Simulation summary

Ca2PtPd3Si4 (C222), bismuth at the silicon position (site 3 of 3), substituted fraction x = 1/12 by DFT (r2SCAN) → substitution energy E_sub 1.03 eV
Pd5PtCu4 (P2/m) by hybrid DFT (HSE06) → ΔEf -0.08 eV per atom
ZnHg5Te6 (P31m) by Stillinger-Weber (force field) → isotropic aggregate VS 1.405 km/s, Debye temperature from elastic constants 146.9 K
La2ScAg (P4mm), neutral silver-on-scandium antisite, 32-atom supercell, referenced to the pure elements by DFT (r2SCAN) → formation energy E_f 0.22 eV
PtAl4Si (P4/mmm), neutral platinum-on-aluminum antisite, periodic cell with 24 atoms by DFT (r2SCAN) → mean outward relaxation of the nearest neighbours around the defect -0.030 Å, maximum host-atom displacement 0.166 Å
Mg3LaY2Ir3 (Amm2), (010) slab, 6.3 Å slab by mBEEF (remark: doubtful: it includes the strain energy of another functional's geometry) → specific surface energy 1.32 J/m^2
In2GaSb3 (C2/m) by hybrid DFT (HSE06) → theoretical energy gap 0.00 eV
Ca3YZr2N6 (C2/m), (010) slab, 5.0 Å slab by hybrid DFT (HSE06) (remark: doubtful: it includes the strain energy of another functional's geometry) → specific surface energy 2.39 J/m^2
alpha-rhombohedral B, germanium on a lattice site (6-fold site), substituted fraction x = 1/48 by DFT (r2SCAN) → cell parameter a 4.951 Å, length of lattice vector c 12.72 Å, average of the 6 shortest interatomic distances from the doping site 2.008 Å, relative change in volume per atom 3.276 %
Hf2ZnAl3 (R-3m) by DFT (LDA) → volume 16.2 Å³/atom
Pt3Al (I4/mcm), cobalt at the aluminum position, substituted fraction x = 1/8 by DFT (LDA) (remark: doubtful) → total spin moment per cell 3.443 Bohr magnetons
Al2CS (P-4m2), phosphorus at the carbon position, substituted fraction x = 1/8 by hybrid DFT (HSE06) (remark: doubtful: it includes the strain energy of another functional's geometry) → substitution energy E_sub -0.59 eV
Fe5CoNi4 (P4/m), (110) slab, 7.9 Å slab by r2SCAN+rVV10 → WF 4.24 eV
TlZnCl3 (Cc), neutral zinc-on-thallium antisite, periodic cell with 30 atoms by hybrid DFT (HSE06) (remark: doubtful: it relaxed to a cell whose proportions differ from the given one's by over 8%) → theoretical largest spacing between adjacent energy levels near the Fermi level 2.453 eV, theoretical energy gap between occupied and unoccupied states 1.833 eV, total spin moment per cell 1 Bohr magnetons, maximum local spin moment 0.378 Bohr magnetons
MgPtAs (F-43m) by r2SCAN+SOC → density of electronic states g(E) within roughly 0.4 eV on either side of the Fermi level 0.409 states/eV per atom
InGaSe2 (R3m), aluminum at the gallium position (site 1 of 2), substituted fraction x = 1/8 by rev-vdW-DF2 → substitution energy E_sub -0.39 eV
TaNb3N4O4 (Cm) by WC (remark: doubtful: it includes the strain energy of another functional's geometry) → ΔH_mix relative to TaNO (C2/m) and NbNO (C2/m) 3.677 meV per atom
rocksalt LaSb, neutral hydrogen at an interstitial site, 32-atom supercell, Sb-rich conditions by PET-OMAD-S (machine-learned potential) → formation energy E_f -0.70 eV
BaSi2 (R-3m), lanthanum at the barium position, substituted fraction x = 1/8 by DFT (r2SCAN) (remark: doubtful) → density of electronic states g(E) within roughly 0.4 eV on either side of the Fermi level 0.253 states/eV per atom
YZrMo4 (F-43m), hafnium at the zirconium position, substituted fraction x = 1/4 by vdW-DF-cx → density of electronic states g(E) within roughly 0.4 eV on either side of the Fermi level 0.900 states/eV per atom
4H-Ge, tellurium on a lattice site (site 2 of 2), substituted fraction x = 1/72 by DFT (r2SCAN) → cell parameter a 4.037 Å, length of lattice vector c 13.16 Å, average of the 4 shortest interatomic distances from the doping site 2.740 Å, relative change in volume per atom 1.874 %
Mo (Pm-3n), (001) slab, 10.6 Å slab by MS0 → density of electronic states g(E) within roughly 0.2 eV on either side of the Fermi level 0.835 states/eV per atom
Nb3Ni (Pm-3n) by HSEsol → density of electronic states g(E) within roughly 0.4 eV on either side of the Fermi level 0.832 states/eV per atom
Mg8ScPt6 (R-3), (0001) slab, 10.8 Å slab by r2SCAN+SOC (remark: doubtful: it includes the strain energy of another functional's geometry) → specific surface energy 0.99 J/m^2
Yb2Si2O7, slab model of the (110) surface, approximately 11 Å thick, with Se on the outermost O sites by DFT (PBEsol) (remark: 4f levels left out) → IP 6.55 eV
RhCo2 (P4/nmm) by DFT (PBEsol) → magnetic moment per atom 1.13 μB/atom
D019 MoIr3, rhodium at the molybdenum position, substituted fraction x = 1/6 by hybrid DFT (HSE06) → density of electronic states g(E) within roughly 0.4 eV on either side of the Fermi level 0.566 states/eV per atom
HfTaGaC (P-3m1), (10-10) slab, 13.7 Å slab by hybrid DFT (HSE06) (remark: doubtful: it includes the strain energy of another functional's geometry) → specific surface energy 2.85 J/m^2
Heusler MnRh2Al, cobalt at the manganese position, substituted fraction x = 1/8 by BEEF-vdW → density of electronic states g(E) within roughly 0.4 eV on either side of the Fermi level 0.637 states/eV per atom, spin polarisation near the Fermi level 48.28 %, total spin moment per cell 31.88 Bohr magnetons, maximum local spin moment 3.461 Bohr magnetons
AuGaS2 (Cc), (010) slab, 8.4 Å slab by hybrid DFT (HSE06) → CBM depth below vacuum 3.68 eV
Mg4Pd2Ag3 (P-3m1), (10-10) slab, 3.9 Å slab by hybrid DFT (HSE06) (remark: doubtful) → WF 3.57 eV
NiPd3Cu2Sn2 (Pmmm) by DFT (PBEsol) → theoretical energy gap 0.00 eV